Calculated properties

- hcp copper: revPBE electronic density of states near the Fermi level (within about 0.2 eV) 0.339 states/eV per atom, Fermi-surface average of v_F 9.503 10⁵ m/s
- Sn2GeSiO8 in Cmm2, neutral Sn vacancy (site 1 of 2), 24-atom cell, from the pure elements: SCAN (remark: doubtful: it includes the strain energy of another functional's geometry) defect formation energy 12.05 eV